Simulation summary

formula & space group & case & theory & remark & result & expt. \\
\hline
aluminium arsenide (AlAs) & - & film with its surfaces parallel to the (10$\bar{1}$0) planes, thickness of about 14 Å, with substitution of the outermost As by N & PBEsol+D3 & - & ionization potential 4.83 eV & - \\
MnFeSe$_{2}$ & #115 & freestanding sheet, 2-layer slab & PBE & - & net magnetic moment 0.76 μB per atom & - \\
carbon (C) & #227 & (110) slab, 13.8 Å layer with hydrogen surface passivation & PBEsol & - & electron affinity 0.96 eV & - \\
CdI2-type MgBr2 & P-3m1 & S substituting for Br, under -0.5% of biaxial strain in the (0001) plane, 1 in 18 & PBE+D3(BJ) & - & net spin moment of the cell 1 μB; largest spin moment on one atom 0.393 μB & - \\
AgAl$_{3}$ & #13 & (110) slab, 14.3 Å thin film & PBE & - & work function 4.21 eV & - \\
Ti$_{3}$MoSi$_{8}$ & #21 & neutral missing titanium atom (VTi) (site 2 of 2), 36-atom supercell, referenced to the pure elements & MACE-MPA-0 (machine-learned potential) & - & formation energy 3.24 eV & - \\
ScGaAl$_{2}$O$_{6}$ & #8 & - & HSEsol & - & calculated band gap 5.52 eV & - \\
Ti$_{2}$RuAl & #123 & - & PBE & - & density of states within about 0.2 eV of the Fermi level 0.950 states/eV per atom; mean Fermi velocity 2.279 10⁵ m/s & - \\
GaAl$_{5}$N$_{6}$ & #157 & carbon replacing nitrogen (CN) (site 2 of 3), with 16.7% carbon & WC & - & calculated widest gap near the Fermi level 2.886 eV; calculated gap between filled and empty levels 0.000 eV & - \\
beta-lithium metagallate & - & (100) slab, 10.8 Å thin film & PW91 & - & calculated band gap 2.04 eV & bulk LiGaO2 (orthorhombic, Pna21): band gap = 5.6 eV \\
Sn$_{2}$SiGe$_{3}$ & #156 & (11$\bar{2}$0) slab, 4.2 Å layer with hydrogen surface passivation & PBEsol & - & electron affinity 3.20 eV & - \\
SnSi3Ge4 & R3m & - & LDA & - & lattice constant a 3.984 Å; lattice constant c 39.21 Å & - \\
Co$_{2}$ZrSi$_{2}$ & #139 & (100) slab, 3.7 Å thin film & vdW-DF-cx & - & density of states within about 0.2 eV of the Fermi level 0.897 states/eV per atom & - \\
LiNbO3-type zinc metatitanate & #161 & - & GW (G0W0 from PBE) & - & calculated band gap 4.65 eV & ZnTiO3 (R-3): band gap = 3.06 eV \\
zinc-blende SnGe & - & (110) slab, 11.0 Å layer with hydrogen surface passivation & r2SCAN+rVV10 & - & ionization potential 4.62 eV & - \\
Te$_{5}$Se & #5 & - & r2SCAN+D3(BJ) & - & elastic Debye temperature 157.8 K & - \\
scotlandite (lead sulphite) & - & - & LDA & doubtful: it includes the strain energy of another functional's geometry & formation energy -1.57 eV per atom & PbSO3 (phase not stated): formation enthalpy = -669.9 kJ/mol (298 K) \\
CoCu$_{5}$ & #10 & (001) slab, 12.4 Å thin film & PBEsol & - & surface energy 1.70 J/m² & - \\
hafnium titanate (HfTiO$_{4}$) & #119 & gallium replacing titanium (GaTi), (001)-oriented, in-plane biaxial strain of -1.6%, 1 of 5 sites doped & PBE+U & - & net spin moment of the cell 1 μB; largest spin moment on one atom 0.099 μB & - \\
gamma-TiCu & P4/nmm & (001) surface, 11.8 Å film & PBEsol & - & density of states within about 0.2 eV of the Fermi level 1.096 states/eV per atom & - \\
TiOCl & Pmmn & sheet, 2 layers & r2SCAN+D3(BJ) & doubtful & work function 5.09 eV & - \\
sodium lanthanum oxide (NaLaO$_{2}$) & #141 & (001) slab, 14.2 Å thin film & PBEsol & - & calculated smallest direct gap 2.136 eV & - \\
ScZn$_{2}$ & #141 & (001) slab, 5.9 Å thin film & PBE & - & work function 3.29 eV & - \\
o-hafnium(IV) oxide & #29 & (010) slab, 10.0 Å thin film & CHGNet 0.3.0+D3(BJ) (machine-learned potential) & - & surface energy 1.88 J/m² & - \\